Computed values

SnGeSeTe (P4mm) (+3% uniaxial strain along [100]) was studied in DFT (PBEsol), where its V/N equals 27 Å³/atom.
Within PBE+D3(BJ), fluorite-type barium chloride (under uniaxial strain of +1.5% in the [001] direction) is found to have a calculated Eg (direct) of 5.868 eV.
Zn2Sn3O8 (C2/m, No. 12) was studied in DFT (PBEsol), where its calculated Eg (direct) equals 1.378 eV.
Within PBE+D3(BJ), cubic titanium dioxide (Fm-3m, No. 225) is found to have a formation energy per atom of -2.8 eV/atom. Experimentally, TiO2 (phase not stated) has a formation enthalpy of -944.1 kJ/mol (298 K).
Within B3LYP, Cs3BrI2 (I4/mmm, No. 139) (biaxial ε∥ = -2.25%, (001) plane) is found to have a calculated Eg (direct) of 5.407 eV.
Within DFT (PBEsol), HfTiMo2Si8 (Pm, No. 6) (biaxial ε∥ = -0.8%, (100) plane) is found to have a V/N of 14 Å³/atom.
Within DFT (PBE), Hf2CN (P4/mmm) is found to have a V/N of 12 Å³/atom.
TaNbVN3 (P3m1, No. 156) (under uniaxial strain of +2% in the [1-100] direction) was studied in PET-OMAD-S (machine-learned potential), where its energy difference ΔE with respect to the unstrained lattice equals 6.013 meV per atom and its stress along the uniaxial loading direction (positive for tension) equals 9.504 GPa.
Within DFT (r2SCAN), Ta2VNb3C6 (C2/m, No. 12) (biaxial ε∥ = +1.5%, (100) plane) is found to have a V/N of 11 Å³/atom.
Within PBE0, BST50 (P4/mmm, No. 123) (ε = +1% along [001], all other strain components zero) is found to have a calculated band gap of 4.0 eV. Experiment gives Ba0.5Sr0.5TiO3 (alloy, Pm-3m) an optical gap of 3.05 eV (film, spin-coated at 5500 rpm on Si(100), annealed 850 C, reflectance Tauc plot).
Zr2Al (I4/mcm, No. 140) (biaxial ε∥ = +1.6%, (001) plane) was studied in DFT (PBEsol), where its average DOS within approximately ±0.2 eV of the Fermi level equals 1.066 states/eV per atom, its energy difference ΔE with respect to the unstrained lattice equals 3.383 meV per atom and its half-trace of the in-plane stress tensor (compression negative) equals 1.656 GPa.
TaNi3GeSi3 (Pm, No. 6) (biaxial ε∥ = +0.75%, (001) plane) was studied in DFT (PBEsol), where its average DOS within approximately ±0.2 eV of the Fermi level equals 0.426 states/eV per atom, its energy difference ΔE with respect to the unstrained lattice equals 0.943 meV per atom and its half-trace of the in-plane stress tensor (compression negative) equals 1.610 GPa.